Calculated properties

Compound  Functional  z(Cu) − z(top atoms of clean surface) [Å]  off-site displacement of Cu [Å]  Distance from the copper atom to its nearest tantalum neighbor [Å]  AIM atomic charge q_Cu [e]  Maximal displacement magnitude among host atoms [Å]
Cu at one N site 4.8 Å deep in the N-terminated ε-TaN(10-11) slab  rev-vdW-DF2  -4.68  0.15  2.26  -0.92  0.28